Computed values

Zr2Ti2MoC4 [Cm]
functional: TASK
DOS within ~0.4 eV of EF: 0.405 states/eV per atom